Within AM05, monoclinic Ca2Al3Se6 in C2/m, #12 (remark: doubtful: it includes the strain energy of another functional's geometry) is found to have a formation energy of -1.09 eV/atom.